Simulation summary

Crystal  Symmetry  System  Theory  Calculated band gap [eV]
orthorhombic Ba2AgBS4  Amm2  -  DFT-HSE06  2.9
trigonal CoFeTe2  P-3m1  no spin  r2SCAN+rVV10  0.0